amorphous SiO₂ surface with an OH density of 4.1 nm⁻², reaction O-[C3H9Si]* + HfCp2Me2 → O-Hf(C5H5)2Me* + [C3H9Si]Me (HfCp2Me2 = bis(cyclopentadienyl)dimethylhafnium) at a full inhibitor layer of (dimethylamino)trimethylsilane (bound by SiMe3(NMe2) + H* → SiC3H9* + C2H7N; 2.8 per nm²), 1.45 nm² cell by rev-vdW-DF2//r²SCAN+rVV10 (remark: not checked against measurements; a higher saddle may lie on the way; from a constrained structure, not a true saddle; one patch of a glass that a learned potential made; the slab has a lower form) -> transition-state energy relative to the separated reactants 2.50 eV, ΔE‡ (from the adsorbed state) 3.00 eV
amorphous Si₃N₄ surface with 4.3 NH₂ nm⁻² and 4.3 NH nm⁻², reaction Mo(CO)6 → Mo(CO)5* + CO at a full inhibitor layer of pivalic acid (bound by tBuCOOH + NH2* → C5H9O2* + NH3; 3.4 per nm²), 1.16 nm² cell by HSE06-D3(BJ)//r²SCAN+rVV10 (remark: not checked against measurements; from a constrained structure, not a true saddle; its edge-sharing tetrahedra may be unusually reactive; one patch of a glass that a learned potential made; the slab has a lower form) -> transition-state energy relative to the separated reactants 5.93 eV, ΔE‡ (from the adsorbed state) 6.32 eV, change in transition-state energy on inhibition, inhibited minus uninhibited, most favourable site on each surface 5.44 eV
clean (100) surface of TiN, reaction [C6H6N]* + Mo(C6H6)2 → [C6H6N]Mo(C6H6)* + C6H6 at a full inhibitor layer of aniline (bound by aniline → C6H6N* + ½ H2; 4.5 per nm²), less one molecule per cell,, 1.78 nm² cell by rev-vdW-DF2//r²SCAN+rVV10 (remark: not checked against measurements; a structure isn't fully relaxed; an unconfirmed saddle; other bonds change too) -> transition-state energy relative to the separated reactants 1.35 eV
amorphous HfO₂ surface with an OH density of 6.7 nm⁻², reaction [C4H10N]* + Hf(NMe2)4 → NMe2* + [C4H10N]Hf(NMe2)3 (Hf(NMe2)4 = tetrakis(dimethylamido)hafnium) at a full inhibitor layer of butylamine (bound by BuNH2 + OH* → C4H10N* + H2O; 4.2 per nm²), less one molecule per cell,, 1.19 nm² cell by optB88-vdW//r²SCAN+rVV10 (remark: not checked against measurements; from a constrained structure, not a true saddle; one patch of a glass that a learned potential made; the constraint may raise the top; the products lie above the transition state) -> transition-state energy relative to the separated reactants -0.30 eV
clean ruthenium (0001) surface, reaction HfCp2Cl2 → C10H9Cl2Hf* + H* (by C-H scission; HfCp2Cl2 = dichlorobis(cyclopentadienyl)hafnium) at a full inhibitor layer of acetic acid (bound by AcOH → C2H3O2* + ½ H2; 7.6 per nm²), 1.57 nm² cell by rev-vdW-DF2//r²SCAN+rVV10 (remark: not checked against measurements; a surface atom is drawn up, over an unknown barrier; from a constrained structure, not a true saddle) -> transition-state energy relative to the separated reactants 5.83 eV, ΔE‡ (from the adsorbed state) 6.22 eV, change in transition-state energy on inhibition, inhibited minus uninhibited, most favourable site on each surface 7.43 eV
non-crystalline SiOCN with 11 atom % H (represented by Si₄₀O₄₀N₁₈C₁₀H₁₄), reaction Si-N + H2 → Si-H + H-N of one molecule with one Si-N bond, at one 1.73 Å bond picked as typical, with the attacked Si bonded to 2 O, 1 N and 1 C, and the leaving N to 3 Si at angles of 116° and 118° to the bond by rev-vdW-DF2 on r²SCAN+rVV10 geometries (remark: barely checked against measurements; the glass is a bond-switching model; probably about 0.2 eV too low, to judge by coupled cluster on molecules; the attacked bond doesn't fully break) -> TS energy (relative to the isolated molecule and bare glass) 2.61 eV, reaction barrier measured from the molecule's most stable state beside the bond 2.78 eV
hydrogenated amorphous silicon, with 10% H (modelled as H12Si108), reaction Si-Si + H2 → Si-H + H-Si of one molecule with one Si-Si bond, mean over 3 typical bonds by r²SCAN+rVV10 (remark: barely checked against measurements; a learned potential made the glass; some cells of the glass have a lower form; probably about 0.2 eV too low, to judge by coupled cluster on molecules) -> TS energy (relative to the isolated molecule and bare glass) 2.04 eV
amorphous Al₂O₃ surface with an OH density of 7.2 nm⁻², reaction [C5H9O2]* + MoO2Cl2 → Cl* + [C5H9O2]MoO2Cl* at a full inhibitor layer of pivalic acid (bound by tBuCOOH + OH* → C5H9O2* + H2O; 3.6 per nm²), 1.11 nm² cell by HSE06-D3(BJ)//r²SCAN+rVV10 (remark: not checked against measurements; a higher saddle may lie on the way; an unconfirmed saddle; one patch of a glass that a learned potential made; the slab has a lower form) -> transition-state energy relative to the separated reactants 1.82 eV, ΔE‡ (from the adsorbed state) 2.21 eV
clean tungsten (110) surface, reaction HfCp(OMe)3 → C8H13HfO3* + H* (by C-H scission; HfCp(OMe)3 = (cyclopentadienyl)trimethoxohafnium) at a full inhibitor layer of (dimethylamino)trimethylsilane (bound by SiMe3(NMe2) → SiC5H14N* + ½ H2; 2.0 per nm²), less one molecule per cell,, 1.48 nm² cell by rev-vdW-DF2//r²SCAN+rVV10 (remark: not checked against measurements) -> transition-state energy relative to the separated reactants -1.89 eV, ΔE‡ (from the adsorbed state) 0.81 eV, change in transition-state energy on inhibition, inhibited minus uninhibited, most favourable site on each surface 0.78 eV
amorphous Ta₂O₅ surface with an OH density of 4.7 nm⁻², reaction [C5H7O2]* + MoCl5 → Cl* + [C5H7O2]MoCl4* at a full inhibitor layer of acetylacetone (enol) (bound by Hacac + OH* → C5H7O2* + H2O; 3.1 per nm²), 1.27 nm² cell by optB88-vdW//r²SCAN+rVV10 (remark: not checked against measurements; a higher saddle may lie on the way; an unconfirmed saddle; one patch of a glass that a learned potential made; the slab has a lower form) -> transition-state energy relative to the separated reactants 0.28 eV, ΔE‡ (from the adsorbed state) 1.45 eV
amorphous TiO₂ surface with an OH density of 4.1 nm⁻², reaction O-[C4H12NSi]* + Ti(NMe2)4 → O-Ti(NMe2)3* + [C4H12NSi]NMe2* (Ti(NMe2)4 = tetrakis(dimethylamido)titanium) at a full inhibitor layer of bis(dimethylamino)dimethylsilane (bound by SiMe2(NMe2)2 + H* → SiC4H12N* + C2H7N; 2.0 per nm²), less one molecule per cell,, 1.46 nm² cell by HSE06-D3(BJ)//r²SCAN+rVV10 (remark: not checked against measurements; from a constrained structure, not a true saddle; one patch of a glass that a learned potential made; the true top may be higher) -> transition-state energy relative to the separated reactants 0.28 eV, ΔE‡ (from the adsorbed state) 1.91 eV
(0001) surface of wurtzite CoO bearing 5.7 bridging OH groups per square nanometre, representing cobalt native oxide, reaction [C5H7O2]* + MoCl5 → Cl* + [C5H7O2]MoCl4* at a full inhibitor layer of acetylacetone (enol) (bound by Hacac + OH* → C5H7O2* + H2O; 2.8 per nm²), 1.40 nm² cell by HSE06-D3(BJ)//r²SCAN+rVV10 (remark: not checked against measurements; from a constrained structure, not a true saddle; its electronic state is in doubt) -> transition-state energy relative to the separated reactants 0.34 eV, ΔE‡ (from the adsorbed state) 4.02 eV
clean molybdenum (110) surface, reaction SiH2(NEt2)2 → SiH(NEt2)2* + H* (SiH2(NEt2)2 = bis(diethylamino)silane) at a full inhibitor layer of butanethiol (bound by BuSH → C4H9S* + ½ H2; 5.9 per nm²), 1.54 nm² cell by r²SCAN+rVV10 (remark: not checked against measurements; a surface atom is drawn up, over an unknown barrier; from a constrained structure, not a true saddle) -> transition-state energy relative to the separated reactants 5.98 eV, ΔE‡ (from the adsorbed state) 6.50 eV
borophosphosilicate glass with three B and two P to 14 Si (modelled as Si28B6P4O75), reaction P-O + NH3 → P-NH2 + H-O of one molecule with one P-O bond, lowest found in a search over such bonds by r²SCAN+rVV10 (remark: barely checked against measurements; the glass is a bond-switching model; probably about 0.2 eV too low, to judge by coupled cluster on molecules) -> TS energy (relative to the isolated molecule and bare glass) 0.96 eV
amorphous SiO_x network with stoichiometry x = 1.5 (represented by Si₄₄O₆₆), reaction Si-Si + HF → Si-F + H-Si of one molecule with one Si-Si bond, at one 2.33 Å bond picked as typical, with the attacked Si bonded to 1 O and 3 Si, and the leaving Si to 3 O and 1 Si at angles of 105°, 110° and 115° to the bond by r²SCAN+rVV10 (remark: barely checked against measurements; the glass is a bond-switching model; other bonds change too; probably about 0.2 eV too low, to judge by coupled cluster on molecules) -> TS energy (relative to the isolated molecule and bare glass) 1.11 eV, reaction barrier measured from the molecule's most stable state beside the bond 1.14 eV
borosilicate glass (Si₃₀B₈O₇₂ model, Si:B = 15:4), reaction B-O + HF → B-F + H-O of one molecule with one B-O bond, at one 1.38 Å bond picked for a low product, with the attacked B bonded to 3 O, and the leaving O to 2 B at an angle of 130° to the bond by r²SCAN on r²SCAN+rVV10 geometries (remark: barely checked against measurements; the glass is a bond-switching model; probably about 0.2 eV too low, to judge by coupled cluster on molecules) -> TS energy (relative to the isolated molecule and bare glass) 0.51 eV, reaction barrier measured from the molecule's most stable state beside the bond 0.82 eV
bare Cu(111), reaction [C2H5O]* + Ru(EtCp)2 → EtCp* + [C2H5O]Ru(EtCp) (Ru(EtCp)2 = bis(ethylcyclopentadienyl)ruthenium) at a full inhibitor layer of ethanol (bound by EtOH → C2H5O* + ½ H2; 4.7 per nm²), 1.48 nm² cell by r²SCAN+rVV10 (remark: not checked against measurements; from a constrained structure, not a true saddle) -> transition-state energy relative to the separated reactants 1.94 eV, ΔE‡ (from the adsorbed state) 2.52 eV
hydroxylated monoclinic ZrO2(-111), with 4.5 bridging OH per nm², reaction [C6H6N]* + Hf(NMe2)4 → NMe2* + [C6H6N]Hf(NMe2)3* (Hf(NMe2)4 = tetrakis(dimethylamido)hafnium) at a full inhibitor layer of aniline (bound by aniline + OH* → C6H6N* + H2O; 2.3 per nm²), 1.33 nm² cell by r²SCAN+rVV10 (remark: not checked against measurements; from a constrained structure, not a true saddle; the top may be a constrained point on the way into the layer) -> transition-state energy relative to the separated reactants -0.51 eV
Cu2O(100) with 5.6 bridging OH per nm² (a model of copper's native oxide), reaction O-H* + MoCl5 → O-MoCl4* + HCl, 1.43 nm² cell by rev-vdW-DF2//r²SCAN+rVV10 (remark: r2SCAN+rVV10 missed its lab check on barriers; a lower path may exist) -> transition-state energy relative to the separated reactants -1.49 eV
amorphous Hf₂Si₂O₅N₂ network, reaction Si-N + NH3 → Si-NH2 + H-N of one molecule with one Si-N bond, at one 1.72 Å bond picked as typical, with the attacked Si bonded to 2 O and 2 N, and the leaving N to 3 Si at angles of 109° and 128° to the bond by r²SCAN on r²SCAN+rVV10 geometries (remark: barely checked against measurements; a learned potential made the glass; other bonds change too; probably about 0.2 eV too low, to judge by coupled cluster on molecules; the search is unsure in glasses with a metal; the attacked bond doesn't fully break) -> TS energy (relative to the isolated molecule and bare glass) 2.45 eV, reaction barrier measured from the molecule's most stable state beside the bond 1.84 eV